Simulation summary

r2SCAN+rVV10 gives a free-standing α-Al2O3(11-20) slab (corundum, R-3c) with 6 cation layers (indexed on a 4.8 × 4.8 × 13.0 Å cell, with 1 NH3 taken up on each face per 36 Å² cell) (remark: not checked against measurements) a surface stress along the cell's 5.12 Å edge (positive if tensile) of 0.11 N/m, a surface stress perpendicular to the cell's 5.12 Å edge (positive if tensile) of 3.29 N/m and a magnitude of the shear surface stress along the cell's 5.12 Å edge of 1.59 N/m.